First-principles data

Formula  Symmetry  Theory  ΔE_f [eV atom⁻¹]
MoNi2O6  #150  r²SCAN+U  -1.27
Mg4La6Sr2Ge4O23  #1  r²SCAN+U  -3.09
TaKAs2  #115  r²SCAN+rVV10  -0.17
Cu2ClF3  #36  HSE06+D3  -1.40